1. orthorhombic TaTiRbO5 (space group Pnma): G0W0@r²SCAN complexity factor of the holes by G0W0 5.2, hole mass by G0W0, in the lightest direction 3.11 mₑ, assured complexity factor of the holes by G0W0 5.0, assured density-of-states mass of the holes by G0W0 15.29 mₑ
2. monoclinic In2BaP2 (space group P2_1/m): G0W0@r²SCAN complexity factor of the holes by G0W0 1.6, hole mass by G0W0, in the lightest direction 0.46 mₑ, hole mass by G0W0, in the heaviest direction 1.27 mₑ, assured complexity factor of the holes by G0W0 1.6, assured density-of-states mass of the holes by G0W0 0.93 mₑ
3. SrSbO2Cl (space group Cmcm): G0W0@r²SCAN complexity factor of the holes by G0W0 3.7, hole mass by G0W0, in the lightest direction 1.11 mₑ, assured complexity factor of the holes by G0W0 3.7, assured density-of-states mass of the holes by G0W0 6.09 mₑ
4. orthorhombic ordered In0.5Al0.5N (space group Pna2_1): G0W0@r²SCAN complexity factor of the holes by G0W0 1.4, hole mass by G0W0, in the lightest direction 1.44 mₑ, hole mass by G0W0, in the heaviest direction 2.99 mₑ, assured complexity factor of the holes by G0W0 1.4, assured density-of-states mass of the holes by G0W0 2.61 mₑ
5. tetragonal GaAgGeSe4 (space group I-4): G0W0@r²SCAN complexity factor of the holes by G0W0 2.3, hole mass by G0W0, in the lightest direction 1.06 mₑ, hole mass by G0W0, in the heaviest direction 1.49 mₑ, assured complexity factor of the holes by G0W0 1.2, assured density-of-states mass of the holes by G0W0 1.22 mₑ